* amorphous InGaZnO4 (cooled at 3 K/ps), O atom (bonded to 1 Ga and 2 Zn; 3.70 Å from the defect) at interstitial H (charge -1; as a hydroxyl; nearest metals Ga at 2.4 Å, Zn at 2.5 Å, Zn at 2.9 Å, Zn at 2.9 Å and Ga at 3.1 Å): LAK on r2SCAN geometries (remark: such values missed their lab check; a learned potential made the glass; metals trap two of the electrons, and in HSE06 such forms are almost never as stable as charge +1) ¹⁷O quadrupole coupling C_Q (eQV_zz/h) 3.23 MHz
* amorphous In-Ga-Zn oxide (In:Ga:Zn = 1:1:2), O atom (bonded to 1 In and 3 Zn at 1.90 to 2.22 Å), defect-free, quenched sample 4: r2SCAN with semicore states (remark: such values missed their lab check; a learned potential made the glass) ¹⁷O quadrupole coupling C_Q (eQV_zz/h) 4.37 MHz
* amorphous In-Ga oxide (In:Ga = 1:1), O atom (bonded to 1 In and 2 Ga at 1.85 to 2.19 Å), defect-free, quenched sample 1: r2SCAN with semicore states (remark: such values missed their lab check; a learned potential made the glass) ¹⁷O quadrupole coupling C_Q (eQV_zz/h) 5.98 MHz
* amorphous 2:1:1 indium-gallium-zinc oxide, O atom (bonded to 3 In and 1 Zn; 3.16 Å from the defect) at interstitial H (charge -1; as a hydroxyl; nearest metals In at 2.6 Å, In at 2.7 Å, Zn at 2.8 Å, Ga at 2.8 Å and Zn at 3.2 Å): LAK on r2SCAN geometries (remark: such values missed their lab check; a learned potential made the glass; it may ionize in a larger cell; metals trap two of the electrons, and in HSE06 such forms are almost never as stable as charge +1) ¹⁷O quadrupole coupling C_Q (eQV_zz/h) -1.22 MHz
* amorphous In-Ga-Zn oxide (In:Ga:Zn = 4:2:3), O atom (bonded to 2 In and 2 Zn; 3.50 Å from the defect) at an O vacancy (charge +2; the missing O was bonded to 2 In and 1 Zn; nearest metals Zn at 2.0 Å, In at 2.4 Å, In at 2.6 Å, In at 3.1 Å and Zn at 3.1 Å): HSE06 on r2SCAN geometries (remark: such values missed their lab check; a learned potential made the glass) ¹⁷O quadrupole coupling C_Q (eQV_zz/h) 2.35 MHz
* amorphous-phase Ga2O3, O atom (bonded to 3 Ga at 1.82 to 1.97 Å), defect-free quenched configuration #2: LAK on r2SCAN geometries (remark: such values missed their lab check; a learned potential made the glass) ¹⁷O quadrupole coupling C_Q (eQV_zz/h) 5.88 MHz
* amorphous In-Ga-Zn oxide (In:Ga:Zn = 2:1:2), O atom (bonded to 1 In, 2 Ga and 1 Zn at 1.84 to 2.32 Å), defect-free, quenched sample 2: HSE06 on r2SCAN geometries (remark: such values missed their lab check; a learned potential made the glass) ¹⁷O quadrupole coupling C_Q (eQV_zz/h) 2.53 MHz
* amorphous 1:1:4 indium-gallium-zinc oxide, O atom (bonded to 1 In, 1 Ga and 1 Zn; 3.72 Å from the defect) at interstitial H (charge -1; as H on metal; nearest metals Ga at 1.6 Å, In at 2.2 Å, Zn at 2.5 Å, In at 3.4 Å and Ga at 3.5 Å): HSE06 on r2SCAN geometries (remark: such values missed their lab check; a learned potential made the glass; usually not the lowest form at this charge; includes a lasting rearrangement of the glass) ¹⁷O quadrupole coupling C_Q (eQV_zz/h) 4.40 MHz
* amorphous In-Ga-Zn oxide (In:Ga:Zn = 10:1:1), O atom (bonded to 3 In and 1 Zn; 2.84 Å from the defect) at an O vacancy (charge +2; the missing O was bonded to 3 In and 1 Zn; nearest metals Zn at 2.1 Å, In at 2.2 Å, In at 2.3 Å, In at 2.3 Å and Ga at 3.4 Å): LAK on r2SCAN geometries (remark: such values missed their lab check; a learned potential made the glass) ¹⁷O quadrupole coupling C_Q (eQV_zz/h) 1.36 MHz
* amorphous Ga-Zn oxide (Ga:Zn = 5:1), O atom (bonded to 2 Ga and 1 Zn; 3.54 Å from the defect) at interstitial H (charge -1; as H on metal; nearest metals Ga at 1.7 Å, Ga at 2.0 Å, Ga at 2.5 Å, Zn at 2.9 Å and Ga at 3.1 Å): LAK on r2SCAN geometries (remark: such values missed their lab check; a learned potential made the glass; usually not the lowest form at this charge) ¹⁷O quadrupole coupling C_Q (eQV_zz/h) 5.01 MHz
* amorphous In-Ga oxide (In:Ga = 1:2), O atom (bonded to 2 In and 1 Ga; 2.96 Å from the defect) at an O vacancy holding one H (charge -1; as H on metal; the missing O was bonded to 4 In; nearest metals In at 2.0 Å, In at 2.1 Å, In at 2.2 Å, In at 2.8 Å and Ga at 3.3 Å): LAK on r2SCAN geometries (remark: such values missed their lab check; a learned potential made the glass; metals trap two of the electrons, and in HSE06 such forms are almost never as stable as charge +1) ¹⁷O quadrupole coupling C_Q (eQV_zz/h) 3.80 MHz
* amorphous gallium zinc oxide with an atomic Ga:Zn ratio of 2:1, O atom (bonded to 2 Ga and 2 Zn; 3.55 Å from the defect) at interstitial H (charge +1; as a hydroxyl; nearest metals Ga at 2.4 Å, Ga at 2.5 Å, Zn at 2.8 Å, Zn at 2.9 Å and Zn at 3.3 Å): r2SCAN (remark: such values missed their lab check; a learned potential made the glass; includes a lasting rearrangement of the glass) ¹⁷O quadrupole coupling C_Q (eQV_zz/h) 2.84 MHz, ηQ 0.72
* amorphous In-Ga-Zn oxide (In:Ga:Zn = 4:1:1), O atom (bonded to 3 In; 3.99 Å from the defect) at interstitial H (charge +1; as a hydroxyl; nearest metals In at 2.3 Å, In at 2.6 Å, Zn at 2.6 Å, In at 2.6 Å and In at 2.8 Å): r2SCAN (remark: such values missed their lab check; a learned potential made the glass) ¹⁷O quadrupole coupling C_Q (eQV_zz/h) 5.23 MHz, ηQ 0.28
* amorphous 1:2:1 indium-gallium-zinc oxide, O atom (bonded to 2 Ga and 1 Zn at 1.85 to 1.96 Å), defect-free quenched configuration #1: HSE06 on r2SCAN geometries (remark: such values missed their lab check; a learned potential made the glass) ¹⁷O quadrupole coupling C_Q (eQV_zz/h) 4.92 MHz
* amorphous indium gallium oxide with an atomic In:Ga ratio of 2:1, O atom (bonded to 3 In at 2.00 to 2.10 Å), defect-free quenched configuration #2: r2SCAN (remark: such values missed their lab check; a learned potential made the glass) ¹⁷O quadrupole coupling C_Q (eQV_zz/h) 5.54 MHz, ηQ 0.58
* amorphous 2:2:1 indium-gallium-zinc oxide, O atom (bonded to 2 In and 2 Ga at 1.88 to 2.45 Å), defect-free quenched configuration #6: r2SCAN with semicore states (remark: such values missed their lab check; a learned potential made the glass) ¹⁷O quadrupole coupling C_Q (eQV_zz/h) 4.44 MHz
* amorphous 3:1:1 indium-gallium-zinc oxide, O atom (bonded to 1 In and 2 Ga; 3.77 Å from the defect) at interstitial H (charge +1; as a hydroxyl; nearest metals In at 2.6 Å, In at 2.7 Å, In at 2.8 Å, Ga at 2.8 Å and In at 3.0 Å): HSE06 on r2SCAN geometries (remark: such values missed their lab check; a learned potential made the glass) ¹⁷O quadrupole coupling C_Q (eQV_zz/h) 4.79 MHz
* amorphous In-Ga-Zn oxide (In:Ga:Zn = 5:1:6), O atom (bonded to 1 In and 3 Zn; 3.62 Å from the defect) at an O vacancy holding two H (charge +2; as one H on metal and a hydroxyl; the missing O was bonded to 3 In; nearest metals In at 2.0 Å, In at 2.3 Å, In at 2.6 Å, In at 2.9 Å and In at 3.3 Å): r2SCAN (remark: such values missed their lab check; a learned potential made the glass) ¹⁷O quadrupole coupling C_Q (eQV_zz/h) 1.50 MHz, ηQ 0.73
* amorphous In-Zn oxide (In:Zn = 1:1), O atom (bonded to 1 In and 3 Zn; 2.82 Å from the defect) at interstitial H (charge -1; as H on metal; nearest metals Zn at 1.7 Å, Zn at 1.8 Å, In at 2.2 Å, Zn at 3.3 Å and Zn at 3.3 Å): HSE06 on r2SCAN geometries (remark: such values missed their lab check; a learned potential made the glass; usually not the lowest form at this charge; includes a lasting rearrangement of the glass) ¹⁷O quadrupole coupling C_Q (eQV_zz/h) 1.94 MHz
* amorphous 3:1:2 indium-gallium-zinc oxide, O atom (bonded to 1 In and 3 Zn at 1.97 to 2.17 Å), defect-free quenched configuration #5: LAK on r2SCAN geometries (remark: such values missed their lab check; a learned potential made the glass) ¹⁷O quadrupole coupling C_Q (eQV_zz/h) 1.57 MHz